DFT results

compound  space group  theory  remark  DOS within ~0.2 eV of EF [states/eV per atom]  spin polarization P close to the Fermi level [%]
CoCrS2Br2  Pmm2  DFT (LDA)  doubtful  0.276  15.91